- Mo4Re2Fe7 in #166: DFT-PBE largest atomic spin magnetic moment 1.620 Bohr magnetons
- AuBr, sheet: DFT-HSE06 theoretical direct band gap 1.328 eV
- ordered Sn0.125Si0.875C in #8: DFT-PBEsol ΔH_f -0.09 eV/atom
- InGaPSb in #156, biaxially strained by -0.5% in the (0001) plane: DFT-PBEsol ΔE vs. the undeformed cell 0.593 meV per atom, mean in-plane stress σ_∥ (positive = tensile) -0.675 GPa